Simulation summary

Compound; Symmetry; Case; Theory; Remark; Net spin moment of the cell [μB]
ilmenite-type ZnGeO3; R-3; Fe substituting for Zn, 1 in 8; r2SCAN; doubtful: the run may have ended in a false, metastable or unconverged electronic or spin state; 4.074